an isolated slab with 8 metal-atom layers built from bulk ferroelectric Pca21 HfO2 in the (110) orientation (polar axis [001], H2O-covered surfaces (2 H2O/36 Å² each)) was studied in one-shot HSE06 on r²SCAN+rVV10 orbitals and geometries (remark: not checked against measurements; sensitive to the arrangement of H; the k-mesh can miss a band edge), where its ionisation energy (mean of both faces) equals 7.56 eV, its electron affinity (mean of both faces) equals 1.23 eV and its calculated band gap (counting any surface states) equals 6.34 eV.
Within one-shot HSE06 on r²SCAN+rVV10 orbitals and geometries, a free-standing (001) film of 6 cation layers cut from polar orthorhombic (Pca21) ZrO2 (polar axis c, with 1 × (OH⁻ added on the positive face and H⁺ added on the negative face) per 27 Å² cell) (remark: this method missed its lab check; sensitive to the arrangement of H; the k-mesh can miss a band edge) is found to have an ionisation energy (from the bulk band edge, polarization's positive face) of 7.52 eV and an ionisation energy (from the bulk band edge, polarization's negative face) of 7.55 eV.
Within r²SCAN+rVV10, an isolated slab with 6 metal-atom layers built from bulk ferroelectric Pca21 Hf0.5Zr0.5O2 in the (011) orientation (polar along c, Hf and Zr ordered in alternate layers, positive face carrying 1 extra OH⁻ and negative face 1 extra H⁺ per 37 Å²) (remark: not checked against measurements; sensitive to the arrangement of H; the k-mesh can miss a band edge) is found to have an ionisation energy (polarization's positive face) of 6.83 eV, an ionisation energy (polarization's negative face) of 5.73 eV, an electron affinity (polarization's positive face) of 2.96 eV, an electron affinity (polarization's negative face) of 1.85 eV and a calculated band gap (counting any surface states) of 3.88 eV.